Computed values

1. TaWAu(100) surface (P4/nmm), d_slab = 6.6 Å: SCAN+rVV10 mean density of states in a window of roughly ±0.2 eV centred on E_F 0.692 states/eV per atom
2. LiAlSe2 (I-42d): PET-OMat-S (machine-learned potential) cell volume per atom 23.7 Å^3/atom